* BaMg2(SO4)3 [R-3c]: DFT-HSE06 computed minimum direct band gap 7.26 eV
* Cs2IBr [P4/mmm]: DFT-HSE06 computed minimum direct band gap 5.01 eV
* tetragonal GeS2 [I-42d]: DFT-HSE06 computed minimum direct band gap 3.83 eV
* rhombohedral TmOF: DFT-HSE06 (remark: 4f levels left out) computed minimum direct band gap 7.03 eV
* Cs₂ZnH₄ [Pnma]: DFT-HSE06 computed minimum direct band gap 5.01 eV
* CaC2-type barium peroxide: DFT-HSE06 computed minimum direct band gap 3.82 eV
* ZnZrTa2O8 [P2]: DFT-HSE06 computed minimum direct band gap 5.46 eV
* KNa₂Sb [Fm3̄m]: DFT-HSE06 computed minimum direct band gap 1.41 eV; vs observed: band gap = 1.0 eV
* alpha-NaAlO2 [R-3m]: DFT-r2SCAN computed minimum direct band gap 5.91 eV
* chalcopyrite ZnSnP2 [I-42d]: DFT-HSE06 computed minimum direct band gap 1.74 eV; vs observed: band gap = 1.66 eV (chalcopyrite, at Γ)
* KMgH3 [Pm-3m]: DFT-r2SCAN computed minimum direct band gap 5.30 eV
* Lu₂HfO₄I₂ [I4/mmm]: DFT-HSE06 computed minimum direct band gap 4.66 eV